Simulation summary

DFT (r2SCAN) predicts that Sc_Al-O_N in wurtzite AlN [P63mc] (charge -1, atom: Sc with 3 N at 2.06 to 2.21 Å and 1 O at 2.08 Å, part of the defect) has a net Bader charge on Sc in the ground state of 1.73 e.
DFT (r2SCAN) predicts that an O atom (bonded to 4 In; 3.61 Å from the defect) at an O vacancy holding one H (charge +1; as H on metal; the missing O was bonded to 3 In and 1 Zn; nearest metals In at 2.3 Å, In at 2.4 Å, In at 2.4 Å, Zn at 2.7 Å and In at 2.9 Å) in a-InZnO (In:Zn = 2:1) (remark: such values missed their lab check; a learned potential made the glass; the structure isn't a minimum in HSE06; includes a lasting rearrangement of the glass) has a ¹⁷O NMR quadrupolar coupling parameter C_Q of 1.91 MHz and an EFG asymmetry parameter η of 0.80.
ωB97M-V/SMD//B3LYP-D4 gives the O–O-preserving pathway for Ti–N cleavage by H2O2(aq) in a TiF3-NH2 cluster representing the oxidized surface of titanium nitride (microsolvated by 3 extra waters, 1 mol/L etchant, metal binds the entering ligand first) (remark: this method missed its lab check; includes the metal's uptake of water; the metal may hold too few waters) an Eel(reactant complex) − Eel(separated reactants) of -171.0 kJ mol⁻¹, a relative electronic energy of IM1 with the bond uncleaved and a new non-water group on the metal center (separated reactants as zero) of -158.6 kJ mol⁻¹, an electronic energy of the second saddle point (3 H transferred) relative to the separated-reactant asymptote of -130.6 kJ mol⁻¹, an electronic energy change from separated reactants to the second intermediate, in which the metal has gained a ligand other than water and the bond is still intact of -185.9 kJ mol⁻¹, an electronic energy of TS3 (Ti–N bond cleavage and H transfer) relative to separated reactants of -138.2 kJ mol⁻¹ and a product complex (PC) electronic energy relative to infinitely separated reactants of -212.7 kJ mol⁻¹.
DD-PBE0 on HSE06 geometries predicts that Mn_Ga-In_Ga in wurtzite GaN (charge +1, spin 3/2, about C1 symmetry, nucleus: Ga with 4 N at 1.93 to 1.99 Å, 3.21 Å from the atom with the most spin) has a ⁶⁹Ga quadrupole coupling constant of 13.0 MHz and a Voronoi atomic spin population ρ of 0.012 electrons.
r²SCAN+rVV10 on r²SCAN geometries gives cleavage through a sheet of Al on Si sites in the (111) plane of CoSi2 [Fm-3m] (CaF2-type structure, Al areal density 2.05 nm⁻² or 1 per 4 in-plane primitive cells, neutral supercell, cut between layers spaced 1.53 Å, Si outermost on both faces) (remark: not checked against measurements) a change in unrelaxed cleavage energy per Al atom with respect to the pristine crystal of 0.09 eV, a peak cohesive stress in unrelaxed cleavage, approximated by the stress at r2SCAN's peak-stress opening of 30.8 GPa and a peak traction change Δσ_max/σ_max,0 relative to the pure crystal (estimated at the r²SCAN peak opening) of -3.3 %.
PBEsol ΔSCF on r²SCAN+rVV10 geometries gives a Fe atom (in C4FeO4; bonded to 4 C, and to N of the surface) of the adsorbed product of the step Fe(CO)5 → Fe(CO)4* + CO on NH2/NH-terminated β-Si3N4(0001) with 6.0 NH2 nm⁻² and 6.0 NH nm⁻² (adsorption density 0.67 nm⁻²) (remark: not checked against measurements; the product may have lower forms; less sure, as electrons probably drifted into a level that the hole pulls down; less sure for a transition metal in a compound) a Fe 2p3/2 binding energy shift relative to Fe bonded to 5 C in gas-phase Fe(CO)5 of -3.06 eV.
TASK gives a Si dangling bond (backed by three N) with the Si replaced by P, near the interface of Si3N4 on the polar faces of GaN (GaN(000-1)/a-Si3N4, N face, interface 2, distance 5.1 Å into a-Si3N4) (remark: one site in one model; one charge is only metastable; the same calculation in HSE06 missed its lab check) a thermodynamic charge transition level ε(-1/-2) referenced to the GaN valence band maximum of 3.23 eV.
DD-r²SCAN gives the B_i defect in zircon-type ZrSiO4 (at the global minimum of its migration energy profile) (remark: a rival form or path lies close; not checked against measurements) an Ω_rel for q = -1 with EF at the valence-band maximum of 13.8 Å3 and a V_rel (q = -1, EF = CBM) of 9.5 Å3.
HSE06 on r²SCAN geometries predicts that a Zn atom (bonded to 4 O; 2.39 Å from the defect) at interstitial H (charge +1; as a hydroxyl; nearest metals Zn at 2.4 Å, Zn at 2.5 Å, Zn at 2.6 Å, Zn at 2.6 Å and Ga at 2.8 Å) in amorphous Ga-Zn oxide (Ga:Zn = 1:5) (remark: such values missed their lab check; a learned potential made the glass; the sign means little, as η is near 1) has an electric quadrupole interaction constant C_Q(⁶⁷Zn) of -15.5 MHz.
HSE06 on r²SCAN geometries predicts that a Zn atom (bonded to 3 O and 1 H; to 4 O without the defect; 1.90 Å from the defect) at an O vacancy holding one H (charge +1; as H on metal; the missing O was bonded to 1 Ga and 2 Zn; nearest metals Ga at 1.7 Å, Zn at 2.0 Å, Zn at 2.1 Å, Ga at 3.0 Å and Zn at 3.4 Å) in a-GaZnO (Ga:Zn = 1:2) (remark: such values missed their lab check; a learned potential made the glass) has an electric quadrupole interaction constant C_Q(⁶⁷Zn) of -39.5 MHz.
r²SCAN+rVV10 gives the reaction Cl* + H* → HCl(g) (recombinative desorption) at neighbouring atoms of two dimers in one row (Ge-Cl and Ge-H) on otherwise clean Ge(001)-(2×1) with the first atom dimerised to one P atom (2.56 nm² supercell) a change in activation barrier due to zero-point energy of -0.07 eV and a zero-point energy correction to the reaction energy to the separated products of -0.06 eV.
DD-r²SCAN predicts that the Co_La defect in A-type La2O3 (μ_tot(q = -2) = 2 μB, μ_tot(q = -3) = 1 μB) (remark: it has rearranged away from the named sites; a lower electronic state was found; the host also self-traps holes; such values missed their lab check) has a vertical emission energy for radiative hole capture at charge state -3 of 4.43 eV.
binary-encounter-Bethe (BEB) theory on G0W0 levels//ωB97X-D3(BJ) gives gaseous Y(EtCp) (name: (ethylcyclopentadienyl)yttrium) (remark: not checked against measurements; a ground state's spin is unsure) a 8 eV total electron ionisation (EI) cross-section of 2.67 Å², a 10 eV total electron ionisation (EI) cross-section of 4.55 Å², a 12 eV total electron ionisation (EI) cross-section of 6.31 Å², a 15 eV total electron ionisation (EI) cross-section of 9.13 Å², a 20 eV total electron ionisation (EI) cross-section of 13.9 Å² and a 30 eV total electron ionisation (EI) cross-section of 19.9 Å².
RPBE//rev-vdW-DF2 gives Al(N(CH3)2)3I adsorbed on Al/Cu-terminated η2-CuAl(001) (axes b < c < a) (remark: the same calculation in rev-vdW-DF2 missed its lab check) a reaction energy of formation from solid aluminum and the gases CH4, NH3, HI and H2 of 4.02 eV.
binary-encounter-Bethe (BEB) theory on G0W0 levels//ωB97X-D3(BJ) predicts that gaseous Ir(iPr-amd) (name: (N,N'-diisopropylacetamidinato)iridium) (remark: not checked against measurements) has a 50 eV total electron ionisation (EI) cross-section of 37.8 Å², a 70 eV total electron ionisation (EI) cross-section of 39.1 Å², a 100 eV total electron ionisation (EI) cross-section of 37.5 Å², a 200 eV total electron ionisation (EI) cross-section of 29.3 Å², a 500 eV total electron ionisation (EI) cross-section of 17.0 Å² and a 1000 eV total electron ionisation (EI) cross-section of 10.3 Å².
DFT (r2SCAN) gives the Al-Cl pair (Al on Mo's site and Cl on Mo's site) in Mo [Im-3m] (108-site supercell, pair separation 2.85 Å, lattice-site separation 3.15 Å, 4 common host neighbors) a minimum Cl-Mo distance of 2.51 Å and an off-center displacement of Cl of 0.45 Å.
DFT (r2SCAN) predicts that an O atom (bonded to 2 In and 2 Ga; 3.45 Å from the defect) at an O vacancy with one H 3.9 Å away (charge -1; as H on metal; the missing O was bonded to 1 In, 2 Ga and 1 Zn; the metals nearest to the vacant site are Ga at 1.8 Å, In at 2.0 Å, In at 2.2 Å, Zn at 2.5 Å and In at 3.2 Å) in amorphous In-Ga-Zn-O (In:Ga:Zn = 1:2:1) (remark: such values missed their lab check; a learned potential made the glass; the structure isn't a minimum in HSE06; metals trap two of the electrons, and in HSE06 such forms are almost never as stable as charge +1) has a ¹⁷O NMR quadrupolar coupling parameter C_Q of 3.58 MHz and an EFG asymmetry parameter η of 0.56.
r²SCAN+rVV10 gives the reaction CoCl2(py)2* + 2 H* (on O) → Co vacancy holding 2 H + CoCl2(py)2(g) (py = pyridine) at a top Co atom (originally bonded to 5 O) on CoO(100) at zero adsorbate coverage (1.42 nm² supercell) (remark: not checked against measurements; a state may be metastable; a structure isn't fully relaxed) a desorption energy of the volatile etch product of 2.55 eV.
DFT (PBEsol) gives the band of the Ga-O stretch of O bonded to Ga and Hf (mixed with the bend of OH bonded to Hf; the lower in wavenumber of 2 such; 2 modes per cell) at the reacting site after the step Hf-O-H* + GaMe3 → Hf-O-GaMe2* + CH4 (earlier: HfCl4 binds at O-H and loses Cl as HCl, then H2O replaces the grafted group's Cl with OH, releasing HCl (three times)) on α-cristobalite SiO2(101) with a single-silanol density of 4.9 nm⁻² (1.6 nm² surface cell) (remark: such values missed their lab check in r2SCAN+rVV10; the product may have lower forms; less sure, as it couples to atoms that were held) an intensity-weighted harmonic frequency ΣI_iω_i/ΣI_i of 502 cm-1.
CCSD(T)//ωB97X-D3(BJ) predicts that the gas-phase dissociative electron attachment e⁻ + WO2(OMe)2 → WO2(OMe) + OCH3⁻ (remark: not checked against measurements) has a 0 K thermochemical threshold energy of 3.10 eV.
PBEsol ΔSCF on r²SCAN+rVV10 geometries predicts that an N atom (bonded to 2 C and Ge, and to Cu of the surface) of intact adsorbed Ge(NMe2)4 on clean Cu(111) surface (adsorption density 1.14 nm⁻²) (remark: its lab check passed, but had no case like this; the hole is probably overscreened in this small cell) has a N 1s binding energy (referenced to the Fermi level, calibrated to one measured line) of 399.43 eV.
DFT (r2SCAN) predicts that Ca on Hf's site next to interstitial H in monoclinic HfO2 [P21/c] (net spin 1 μB at charge +2 and 0 μB at charge +1) (remark: the same atoms are lower as another defect; one charge would lose its carrier to a band) has a mass-weighted lattice relaxation ΔQ between the +2 and +1 charge states of 2.81 amu^½ Å and a maximum displacement of any atom between the q = +2 and q = +1 geometries of 0.25 Å.
binary-encounter-Bethe (BEB) theory on Hartree-Fock orbitals with an ωB97M-V threshold predicts that gaseous Ti(tBu)(OMe)3 (name: (tert-butyl)trimethoxotitanium) (remark: not checked against measurements) has a 8 eV total electron ionisation (EI) cross-section of 0.0140 Å², a 10 eV total electron ionisation (EI) cross-section of 0.387 Å², a 12 eV total electron ionisation (EI) cross-section of 0.744 Å², a 15 eV total electron ionisation (EI) cross-section of 2.78 Å², a 20 eV total electron ionisation (EI) cross-section of 8.05 Å² and a 30 eV total electron ionisation (EI) cross-section of 16.7 Å².
RPBE//rev-vdW-DF2 gives Ni(EtCp)2 adsorbed on Ni/Si-terminated NiSi(111) precovered with 7.8 Ni per nm² (supercell area of 1.54 nm²) (remark: the same calculation in rev-vdW-DF2 missed its lab check on clean surfaces; an adsorbate's ring lies on the surface, and has nearly left its metal) a chemisorption or physisorption energy (negative if bound) of -0.06 eV.
r²SCAN on r²SCAN+rVV10 geometries gives a C atom (bonded to O and Co; one of 2 alike) of intact adsorbed dicobalt hexacarbonyl tert-butylacetylene on clean C54-TiSi2(001) (adsorption density 0.64 nm⁻²) (remark: the thin slab distorts; the surface is metastable, as it has a lower form; partly dissociated, with a bond stretched by over 18%) a C Bader charge (ground state) of 1.04 e, a Bader atomic charge q(C) in the core-hole final state, hole charge counted of 0.38 e, an extra electrons in the adsorbate's Bader volumes with the core hole relative to the ground state (overestimate of charge transfer) of 0.97 and a spread of initial-state C 1s binding-energy shifts over like sites (maximum minus minimum) of 0.09 eV.
r²SCAN on r²SCAN+rVV10 geometries predicts that the reaction Si-CH3 + HBr → Si-Br + CH4 of one molecule with one Si-CH3 bond in organosilicate glass (SiCOH) with one methyl group to three Si (modelled as Si30C10O55H30) (at one 1.84 Å bond picked for a low product, with the attacked Si bonded to 3 O and 1 C, and the leaving C to 3 H and 1 Si at angles of 111°, 111° and 111° to the bond) (remark: barely checked against measurements; the glass is a bond-switching model; probably about 0.2 eV too low, to judge by coupled cluster on molecules) has a barrier height ΔE‡ relative to the infinitely separated molecule and glass of 1.92 eV and an activation energy Ea from the lowest-energy pre-reaction state at the bond of 2.14 eV.
RPBE//rev-vdW-DF2 predicts that formation of cyclo[CCH(O)CH2CH2CCHCHCH2]* and H* from cyclo[CCH(O)CH2CH2CCHCH2CH2]* on the Rh(100) facet (remark: not checked against measurements) has a ΔEr (each adsorbed species calculated separately) of -0.44 eV.
LAK on r²SCAN geometries predicts that an In atom (with a share of the trapped electrons; neighbours O at 2.15, 2.17, 2.23, 2.32 and 2.33 Å; nearest metal Ga at 3.03 Å; 1.99 Å from the defect) at an O vacancy with one H 2.2 Å away (charge -1; as H on metal; the missing O was bonded to 4 In; the metals nearest to the vacant site are In at 1.8 Å, In at 2.0 Å, In at 2.4 Å, In at 2.6 Å and In at 3.7 Å) in amorphous In-Ga-Zn-O (In:Ga:Zn = 3:1:1) (remark: such values missed their lab check, which had only other elements; a learned potential made the glass; it may ionize in a larger cell; metals trap two of the electrons, and in HSE06 such forms are almost never as stable as charge +1) has a C_Q(¹¹⁵In) of 60 MHz and an EFG asymmetry parameter η of 0.33.
hybrid DFT (HSE06) predicts that Y_Zr-N_O in baddeleyite (ZrO2) (charge +3, spin 1/2, on the O site with 3 Zr at a mean 2.09 Å, about C1 symmetry, nucleus: O with 1 N at 1.34 Å and 3 Zr at 2.28 to 2.58 Å, 1.34 Å from the atom with the most spin) has an oxygen-17 hyperfine interaction tensor eigenvalue closest to zero of 9.60 MHz, a ¹⁷O principal hyperfine coupling constant (middle by magnitude) of 12.1 MHz, a largest-magnitude principal value of the ¹⁷O hyperfine tensor of -87.2 MHz and a core-polarization contribution to the ¹⁷O isotropic hyperfine coupling constant of 25.2 MHz.
hybrid DFT (HSE06) predicts that self-trapped holes (a peroxide at charge +2) in amorphous Ga-Zn oxide (Ga:Zn = 5:1) (on atoms within a few Å of an O site at the top of the valence band, originally bonded to Ga at 1.82 Å, Ga at 1.86 Å, Ga at 1.92 Å, Fermi level at the conduction band minimum, against the perfect film) (remark: a learned potential made the glass; not checked against measurements, and a related check on crystals missed; one site in one model) has a formation energy in charge state +2 of 5.24 eV.
transition-state theory on ωB97M-V//r²SCAN+rVV10 with a CCSD(T) cluster correction gives the reaction Ga(CH3)2* + H* → GaCH3* + CH4(g) (elimination from an adsorbed fragment; the group's CH3 leaves with the other site's H) at two bonded surface atoms (Ge-Ga(CH3)2 and Ge-H) on otherwise H-terminated Ge(110) (1.36 nm² supercell) (remark: not checked against measurements) a log k (base 10, s⁻¹), 300 °C of -5.2, a log k (base 10, s⁻¹), 400 °C of -2.5 and a log k (base 10, s⁻¹), 500 °C of -0.5.
HSE06 ΔSCF on r²SCAN geometries gives an O atom (neighbours In at 2.07 Å (which has 5 O), In at 2.12 Å (5 O), In at 2.18 Å (6 O), In at 2.22 Å (6 O)) in amorphous In-Ga-Zn-O (In:Ga:Zn = 10:1:1) (no defects, quench #6) (remark: not checked against measurements; a learned potential made the glass) a ΔBE(O 1s) relative to the O mean in the defect-free film of 0.14 eV.